Computed values

We ran r2SCAN+rVV10 on the reaction HfCp(NMe2)3 → C11H22HfN3* + H* (by C-H scission; HfCp(NMe2)3 = (cyclopentadienyl)tris(dimethylamido)hafnium) at a full inhibitor layer of (dimethylamino)trimethylsilane (bound by SiMe3(NMe2) → SiC5H14N* + ½ H2; 1.9 per nm²), less one molecule per cell, on clean (0001) facet of Ru (1.57 nm² cell) and found that its reacting C-H distance at the transition state is 1.49 Å, its reacting H-Ru distance at the transition state is 1.64 Å and its reacting C-Ru distance at the transition state is 2.28 Å. When the reaction Hf(NEtMe)4 → C12H31HfN4* + H* (by C-H scission; Hf(NEtMe)4 = tetrakis(ethylmethylamido)hafnium) at a full inhibitor layer of acetylacetone (enol) (bound by Hacac → C5H7O2* + ½ H2; 2.7 per nm²) on bare W(110) (1.48 nm² cell) is calculated with r2SCAN+rVV10, the reacting C-H distance at the transition state is 1.69 Å, the reacting H-W distance at the transition state is 1.96 Å and the reacting C-W distance at the transition state is 3.10 Å.